Simulation summary

BaS3 (P-42_1m, no. 113) was studied in the RPA on formation and cohesion (on r2SCAN's orbitals), where its RPA cohesive energy equals 3.81 eV atom⁻¹ and its energy of formation from the elements within the RPA equals -1.307 eV atom⁻¹.
CuZnMo2O8 (P1) was studied in r2SCAN+U (remark: the magnetic order is undecided), where its magnetization M equals 0.1 μB per atom.